Calculated properties

Crystal  Symmetry  System  Functional  Remark  Result
amorphous In-Ga-Zn oxide (In:Ga:Zn = 1:3:2)  -  O atom (bonded to 2 Ga and 2 Zn; 3.05 Å from the defect) at an O vacancy (charge 0; the missing O was bonded to 2 Ga and 1 Zn; nearest metals Ga at 1.5 Å, Ga at 1.6 Å, Zn at 1.9 Å, Ga at 3.5 Å and Zn at 3.5 Å)  r2SCAN  not checked against measurements; a learned potential made the glass; with the core hole its sign may differ  initial-state O 1s core-level binding energy shift relative to the O average in the defect-free film 0.25 eV; initial-state O 1s core-level binding energy shift relative to the same atom in the defect-free structure -0.02 eV
interstitial-type H defect near the boundary of non-crystalline La2O3 on non-crystalline HfO2  -  z = 6.3 Å into a-La2O3 (z = 0 at interface 2), nearest bonded atoms 1 O at q = +1 and 4 La at q = -1, ε_F = ε_VBM of a-La2O3, μ set by molecular H2  HISS  one site in one model; its depth differs with its charge; not checked against measurements  defect formation energy E_f for q = -1 3.48 eV
MoF6 adsorbed on Ge(100)-(2×1), with one OH and one H on each dimer, and every OH on the same side of the row  -  coverage 0.78 per nm², intact  HSE06-D3//r2SCAN+rVV10  not checked against measurements; the gap nearly closes, so it's sensitive to the cell and method  adsorption energy (negative if bound) -0.75 eV
CH3CH(CH3)OH* decomposition to CH3C(CH3)OH* and H* on the (111) face of rhodium carrying 1.9 acetylacetonate groups per square nanometer  -  1.57 nm² cell, acac: acetylacetonate  rev-vdW-DF2  this method missed its lab check on clean surfaces' barriers; the barrier may be too high, as the path starts above the reactants' lowest state; any barrier to entering the layer is left out  transition-state energy relative to the gas-phase reactant 0.04 eV
amorphous multicomponent oxide with In, Ga and Zn cations in a mole ratio of 3:2:1  -  In atom (with a share of the trapped electrons; neighbours O at 2.17, 2.24, 2.26, 2.27 and 2.31 Å; nearest metal In at 3.09 Å; 1.74 Å from the defect) at an O vacancy (charge 0; the missing O was bonded to 2 In and 1 Ga; nearest metals In at 1.7 Å, In at 1.9 Å, Ga at 2.6 Å, Ga at 3.1 Å and Ga at 3.4 Å)  r2SCAN  such values missed their lab check, which had only other elements; a learned potential made the glass  QCC C_Q for In-115 182 MHz; quadrupolar asymmetry 0.37
pristine NiAl(110)  -  ordered monolayer of the carboxylic acid C7H5F9O2 (R-COOH → RCOO* + ½ H2, R = 1H,1H,2H,2H-perfluorohexyl)  rev-vdW-DF2  not checked against measurements; a small difference, which magnifies errors  ΔE_rxn per additional molecule for a coverage change from 2.47 to 2.89 nm⁻² (exothermic if negative) -2.3 eV; ΔE_rxn per additional molecule for a coverage change from 2.89 to 3.46 nm⁻² (exothermic if negative) -1.2 eV
hydroxylated monoclinic ZrO2(-111) surface (4.5 bridging OH/nm²)  -  N atom (bonded to C and N, and to Zr of the surface) of intact adsorbed 1,2,4-triazole, adsorbed at an areal density of 0.75/nm²  r2SCAN ΔSCF on r2SCAN+rVV10 geometries  not checked against measurements  core-level N 1s binding-energy shift (relative to N bonded to C and N in gaseous triazole) -0.70 eV; initial-state part of the N 1s shift (relative to N bonded to C and N in gaseous triazole) 0.77 eV; final-state (screening) part of the N 1s shift (relative to N bonded to C and N in gaseous triazole) -1.47 eV
ZnInGaO4  R3m  Zr on Zn's site, ordered model, charge +2, no free-carrier scattering, 1e20 defects/cm³, 300 K, relaxation-time approximation  HSE06 (partly with r2SCAN force constants) + T-matrix and Boltzmann transport  the same calculation in r2SCAN missed its lab check on dopants that give free carriers; the defect's scattering is probably a little low; the real, disordered material conducts heat much less well  phonon MFP at 50% thermal conductivity accumulation 180 nm
GaN  -  Mn_Ga–In_Ga center, charge +1, spin 3/2, about C1 symmetry, nucleus: Ga with 4 N at 1.93 to 1.99 Å, 3.21 Å from the atom with the most spin  HSE06  the isotropic part lacks core polarization  isotropic hyperfine parameter a(⁶⁹Ga) 23.8 MHz; b(⁶⁹Ga) (axial hf term, A∥ = a + 2b) 1.91 MHz
La2Si2O7 with an amorphous structure  -  reaction La-O + H2 → La-H + H-O of one molecule with one La-O bond, via the lowest-energy TS located among the bonds studied  r2SCAN+rVV10  barely checked against measurements; a learned potential made the glass; probably about 0.2 eV too low, to judge by coupled cluster on molecules; the search is unsure in glasses with a metal; the attacked bond doesn't fully break; includes the molecule's move from another atom, where it may react more easily  barrier height from the molecule's lowest-energy configuration adjacent to the bond 0.32 eV
amorphous multicomponent oxide with In, Ga and Zn cations in a mole ratio of 2:3:1  -  O atom (bonded to 1 In, 1 Ga and 1 Zn; 2.70 Å from the defect) at an O vacancy holding one H (charge -1; as H on metal; the missing O was bonded to 2 In and 1 Ga; nearest metals In at 1.6 Å, Ga at 2.4 Å, In at 2.4 Å, Ga at 2.8 Å and Zn at 3.1 Å)  r2SCAN  not checked against measurements; a learned potential made the glass; metals trap two of the electrons, and in HSE06 such forms are almost never as stable as charge +1; without the cell's charged background, about 0.2 eV higher per unit of positive charge; with the core hole its sign may differ  initial-state O 1s core-level binding energy shift relative to the O average in the defect-free film -0.20 eV; initial-state O 1s core-level binding energy shift relative to the same atom in the defect-free structure 0.15 eV
tetragonal TiSrO3  I4/mcm, tetragonal  Ru_Ti, charge 0, spin 1, about C1 symmetry, nucleus: Ti with 6 O at 1.87 to 2.04 Å, 3.92 Å from the atom with the most spin  DD-PBE0 on HSE06 geometries  not checked against measurements; some of the distortion may be the host's own  ⁴⁷Ti quadrupolar coupling constant 11.4 MHz
NbN  P-6m2  Zn migration by the vacancy mechanism, on N's site, paired with a vacancy of N  RPBE on r2SCAN geometries  the same calculation in r2SCAN missed its lab check  diffusion activation energy at constant vacancy concentration 2.13 eV
F-terminated m-HfO2(-111) (18.3 F nm⁻²)  -  Hf atom (bonded to 4 I, and to 2 F of the surface) of intact adsorbed HfI4, adsorbed at an areal density of 0.76/nm²  PBEsol ΔSCF on r2SCAN+rVV10 geometries  its lab check passed, but had no case like this; the surface is metastable, as it has a lower form; its calibration, in a metal, may not carry over; at best metastable, as a reacted form is lower; a bond of the surface opens; less sure for a transition metal in a compound  Hf 4f7/2 binding energy (referenced to the vacuum level of the adsorbate-free surface, calibrated to one measured line) 22.62 eV
fluorinated monoclinic ZrO2(-111) surface at a F coverage of 18.0 nm⁻²  -  reaction Zr(N2H4)* + N2H4(g) → Zr(N2H4)2* at a top Zr atom (originally bonded to 6 F; already out on the surface, 6.4 Å from its lattice site), on a reconstructed surface, cell area 1.33 nm²  r2SCAN+rVV10  not checked against measurements; a state may be metastable; includes a rearrangement of the surface; the surface has many rebuilt forms, and lower ones may exist; the surface is metastable, as it has a lower form  ligand uptake energy (negative = exothermic) -2.00 eV
clean Ta(110)  -  ordered monolayer of the phosphonic acid C4H11O3P (R-PO(OH)2 → RPO3* + H2, R = butyl), molecular coverage 4.35 nm⁻², 1 per periodic cell  rev-vdW-DF2  this kind of calculation missed its lab check; such tilts were far too large  tail-group tilt (from surface normal) 42 °
amorphous Ga-Zn oxide (Ga:Zn = 2:1)  -  Ga atom (bonded to 4 O; to 5 O without the defect; 2.49 Å from the defect) at an O vacancy holding one H (charge +1; as H on metal; the missing O was bonded to 2 Ga and 1 Zn; nearest metals Ga at 1.9 Å, Zn at 2.0 Å, Ga at 2.5 Å, Ga at 2.5 Å and Zn at 3.5 Å)  HSE06 on r2SCAN geometries  such values missed their lab check; a learned potential made the glass; includes a lasting rearrangement of the glass  ⁷¹Ga quadrupole coupling C_Q (eQV_zz/h) -20.3 MHz
bare α-Al2O3(0001)  -  ordered monolayer of the thiol C7H8S (R-SH → RS* + H*, R = benzyl, H* on a surface anion)  rev-vdW-DF2  this kind of calculation missed its lab check  energetically most favorable coverage on a per-molecule basis (out of 2.56, 3.41 and 5.11) 2.56 molecules/nm²
bare TiN(100)  -  Cl atom (in Cl4Ta; bonded to Ta, and to Ti of the surface; one of 4 alike) of the adsorbed product of the step TaCl5 → TaCl4* + Cl*, coverage 0.86 per nm²  PBEsol ΔSCF on r2SCAN+rVV10 geometries  not checked against measurements; the product may have lower forms  ΔE_B(Cl 2p3/2) + Φ(adsorbate-free surface), relative to the average over 5 Cl bonded to Ta in gaseous TaCl5 -3.60 eV
reaction AlH(N(CH3)3)* → AlH* + N(CH3)3* on Al/Cu-terminated η2-CuAl(001) (axes b < c < a)  -  -  RPBE//rev-vdW-DF2  this method puts whole depositions too far uphill  reaction energy relative to isolated adsorbed species, without coadsorbate interactions 0.05 eV
K/Nb co-doped perovskite BaTiO3 (4 K_Ba + 4 Nb_Ti per 8 f.u.)  -  quasi-random site occupation (one cell), zero-stress geometry  PBEsol  not checked against measurements  energy of formation from the perovskites, 0.5 BaTiO3 + 0.5 KNbO3 46.9 meV per formula unit
c-BN  -  As_i migration, path: the lowest for long-range travel, charge -1  r2SCAN  a rival form or path lies close; not checked against measurements  ΔV_m (> 0 if the migration barrier rises under compression) 0.2 Å3; lowest slope of migration energy vs. tensile biaxial strain in the (001) plane among hop orientations -231 meV/%; dE_m/dε for in-plane biaxial strain, (001) plane (ε > 0 in tension, max. over orientations) 275 meV/%; min. dE_m/dε over orientations (uniaxial stress ∥ [110], tensile ε > 0) -165 meV/%; max. dE_m/dε over orientations (uniaxial stress ∥ [110], tensile ε > 0) 183 meV/%
VC  Fm-3m, cubic  one F atom captured by the V monovacancy  r2SCAN  not checked against measurements; run without spin, though r2SCAN would give the crystal moments; the lone vacancy reconstructs, with host C displaced off the lattice sites  base-10 logarithm of the number of vacancies per host atom needed to bind half of the fluorine atoms at 100 °C -46.3; base-10 logarithm of the number of vacancies per host atom needed to bind half of the fluorine atoms at 400 °C -25.4; base-10 logarithm of the number of vacancies per host atom needed to bind half of the fluorine atoms at 800 °C -15.7
zinc-blende GaP  F-43m  Hf on Ga's site, net spin 1 μB at charge 0 and 2 μB at charge -1  HISS  this method missed its lab check  E(0/−1) - E_VBM 2.42 eV; E_CBM - E(0/−1) 0.12 eV
K/Nb co-doped perovskite BaTiO3 (2 K_Ba + 2 Nb_Ti per 8 f.u.)  -  one quasirandom supercell, relaxed to zero stress, Cm, pseudocubic axes chosen so that a ≤ b ≤ c  LDA  the same calculation in PBEsol on the r2SCAN+rVV10 structure missed its lab check  ε_∞ along a 6.16; ε_∞ along b 6.16; high-frequency relative permittivity parallel to the c axis 5.87
Al2MgO4 spinel  -  Zr_Mg  r2SCAN with HSE06 band edges  a further charge may be stable  highest stable defect charge state 2 e; lowest stable defect charge state 0.00 e
C  Fd-3m  Be on C's site next to a vacancy of C, in its lowest form at each charge  HSE06  -  CTL (-1/-2) referenced to the valence band edge, cell volume changed hydrostatically by -1.5% 2.769 eV; CTL (-1/-2) referenced to the valence band edge, cell volume changed hydrostatically by +1.5% 2.681 eV; thermodynamic transition level -1/-2 above the valence band edge for -2% biaxial strain on (001), in the most stable defect orientation 2.757 eV; thermodynamic transition level -1/-2 above the valence band edge for +2% biaxial strain on (001), in the most stable defect orientation 2.433 eV; thermodynamic transition level (-1/-2) relative to the valence band maximum, uniaxial stress along [110] giving -1% strain, energetically preferred orientation 2.714 eV; thermodynamic transition level (-1/-2) relative to the valence band maximum, uniaxial stress along [110] giving +1% strain, energetically preferred orientation 2.679 eV
adsorbate-free Si(100) with buckled Si-Si dimers in a p(2×2) arrangement  -  surface Si atom (bonded to 3 Si, and to N of the adsorbate; 0.4 Å below the adsorbate-free surface's top heavy atom; one of 2 alike) beside intact adsorbed Zr(NEtMe)4, adsorbed at an areal density of 0.42/nm²  r2SCAN on r2SCAN+rVV10 geometries  partly dissociated, with a bond stretched by over 18%  Bader effective charge of silicon in the ground state 0.42 e; net Bader charge of the core-ionized silicon atom, core-hole charge included -0.49 e; range (max − min) of Si 2p3/2 shifts over like atoms in the initial-state approximation 0.07 eV
Mn in bcc Mo (at the Σ13 (510)[001] STGB)  -  substitutional at Mo site, 1.32 solute atoms/nm²  PBEsol  the functionals differ on the solute's moment  magnetic moment of the Mn solute 0.94 μB
single Pd adatom on the Al(111) surface  -  -  PBEsol  the same calculation in r2SCAN+rVV10 missed its lab check on metal adatoms  atomic adsorption energy with respect to the isolated atom (negative means binding) -4.673 eV
Cu  Fm-3m  cleavage through a sheet of Pd on Cu sites in the (100) plane, 3.92 Pd per nm² or 1 per 4 primitive cells of the plane, neutral cell, cut between atomic planes 1.79 Å apart  r2SCAN  this method missed its lab check  change in relaxed work of separation per Pd atom (bulk-to-surface segregation energy, negative if embrittling) -0.10 eV; relative change in relaxed cleavage energy compared with the pristine crystal -1.8 %
reactant adduct in the vapor-phase ligand-exchange step ReF6 + AlH3 → ReHF5 + AlH2F  -  multiplicity: doublet  PBE0-D3(BJ)//ωB97X-D3(BJ)  not checked against measurements; strong spin-orbit coupling is left out  H(298 K) − ΣH(free reactants, 298 K) -24.0 kJ/mol